Simulation summary

| crystal | symmetry | theory | principal component of the electric field gradient at the silicon site [×10²¹ V/m²] | electric field gradient asymmetry η at the silicon nucleus |
|---|---|---|---|---|
| CoFe2Si | Immm, No. 71 | r²SCAN | 1.95 | 0.01 |